Task: estimate the LAK ΔSCF on r2SCAN geometries result for a metal with a share of the trapped electrons at an O vacancy holding one H (charge -1; with two electrons trapped on metals) in amorphous InGaZnO4 quenched at 270 K/ps (remark: not checked against measurements; a learned potential made the glass; most sites may ionize in a larger cell; some sites aren't minima in HSE06; most sites include a lasting rearrangement of the glass; most sites are probably less stable than at charge +1).
Answer: site-to-site variation (1σ) in the In 3d core-level shift across the 28 sites where the atom in question is In 0.39 eV

Task: estimate the HSE06 ΔSCF on r2SCAN geometries result for the metal atom (of those within 4 Å) whose 1s level changes most at interstitial H (charge +1) in amorphous In-Ga-Zn oxide (In:Ga:Zn = 3:1:1) (remark: not checked against measurements; a learned potential made the glass; some sites aren't minima in HSE06; some sites include a lasting rearrangement of the glass).
Answer: site-to-site variation (1σ) in the In 3d core-level shift across the 22 sites where the atom in question is In 0.27 eV

Q: What does LAK ΔSCF on r2SCAN geometries give for a metal with a share of the trapped electrons at interstitial H (charge -1; with two electrons trapped on metals) in amorphous In-Ga-Zn-O (In:Ga:Zn = 5:1:3) (remark: not checked against measurements; a learned potential made the glass; most sites may ionize in a larger cell; some sites aren't minima in HSE06; most sites include a lasting rearrangement of the glass; most sites are probably less stable than at charge +1)?
A: The site-to-site variation (1σ) in the In 3d core-level shift across the 32 sites where the atom in question is In is 0.29 eV.

Q: What does r2SCAN ΔSCF give for the metal atom (of those within 4 Å) whose 1s level changes most at an O vacancy (charge +2) in amorphous In-Ga-Zn-O (In:Ga:Zn = 3:1:2) (remark: not checked against measurements; a learned potential made the glass; some sites aren't minima in HSE06; some sites include a lasting rearrangement of the glass)?
A: The site-to-site variation (1σ) in the In 3d core-level shift across the 17 sites where the atom in question is In is 0.22 eV.

Q: What does LAK ΔSCF on r2SCAN geometries give for the metal atom (of those within 4 Å) whose 1s level changes most at an O vacancy (charge +2) in amorphous In-Ga-Zn-O (In:Ga:Zn = 10:1:1) (remark: not checked against measurements; a learned potential made the glass; some sites aren't minima in HSE06; some sites include a lasting rearrangement of the glass)?
A: The site-to-site variation (1σ) in the In 3d core-level shift across the 26 sites where the atom in question is In is 0.30 eV and the site-to-site variation (1σ) in the Zn 2p core-level shift across the 5 sites where the atom in question is Zn is 0.25 eV.